First-principles data

* clean Mo(110), N atom (bonded to 2 C and Hf, and to Mo of the surface) of intact adsorbed HfCp(NMe2)3, surface coverage 0.89 nm⁻²: RPBE ΔSCF on r2SCAN+rVV10 geometries (remark: not checked against measurements; partly dissociated, with a bond stretched by over 18%) core-level N 1s binding-energy shift (relative to N bonded to 2 C and Hf in gaseous HfCp(NMe2)3, a mean over 3 such atoms, after adding the adsorbate-free surface's work function) 0.13 eV
* clean (100)-oriented TiN surface, N atom (in C6H18N3Zr; bonded to 2 C and Zr) of the adsorbed product of the step Zr(NMe2)4 → Zr(NMe2)3* + NMe2*, surface coverage 0.86 nm⁻²: RPBE ΔSCF on r2SCAN+rVV10 geometries (remark: not checked against measurements; the program warned about the relaxation's electronic state; the product may have lower forms; the hole is probably overscreened in this small cell) core-level N 1s binding-energy shift (relative to N bonded to 2 C and Zr in gaseous Zr(NMe2)4, after adding the adsorbate-free surface's work function) -1.24 eV